{"formula": "monoclinic AlBN2", "sg": "Cm", "xc": "r2SCAN+rVV10", "calculated bandgap energy [eV]": 2.7}